| crystal | space group | theory | V/N [Å^3/atom] |
|---|---|---|---|
| Zn4S2SeTe | Pm, no. 6 | GGA-PBEsol | 22.0 |
| CsClF6 | R-3, no. 148 | vdW-DF3-opt1 | 16.4 |